| Crystal | Case | Functional | Remark | Result |
|---|---|---|---|---|
| Ge-for-Ni substitution in amorphous Ni50Ta50 | mean over sites | PBEsol on r²SCAN geometries | not checked against measurements; a learned potential made the glass; only 2 sites gave a value; sites were chosen for an easy hop of the host's atom | dopant–vacancy pair binding energy, adjacent Ni vacancy, positive if attractive 0.12 eV; vacancy-mediated migration barrier into an adjacent Ni vacancy 1.29 eV |
| Ag-for-Ni substitution in amorphous Ni55W45 | mean over sites | RPBE on r²SCAN geometries | not checked against measurements; a learned potential made the glass; only 1 site gave a value; sites were chosen for an easy hop of the host's atom | dopant–vacancy pair binding energy, adjacent Ni vacancy, positive if attractive -0.25 eV |
| Re-for-Ni substitution in amorphous Ni60Nb40 | mean over sites | r²SCAN | not checked against measurements; a learned potential made the glass; only 2 sites gave a value; sites were chosen for an easy hop of the host's atom | dopant–vacancy pair binding energy, adjacent Ni vacancy, positive if attractive 0.08 eV; vacancy-mediated migration barrier into an adjacent Ni vacancy 0.29 eV |
| Sn on Ni's site in amorphous Ni60Nb40 | mean over sites | r²SCAN | not checked against measurements; a learned potential made the glass; only 1 site gave a value; sites were chosen for an easy hop of the host's atom | dopant–vacancy pair binding energy, adjacent Ni vacancy, positive if attractive 0.29 eV; vacancy-mediated migration barrier into an adjacent Ni vacancy 0.19 eV |